Simulation summary

HSE predicts that CsRbK2O4 in C2 (remark: doubtful: it includes the strain energy of another functional's geometry) has a CsKO$_{2}$–RbKO$_{2}$ mixing energy (C2/c endmembers as reference) of 2.101 meV atom⁻¹.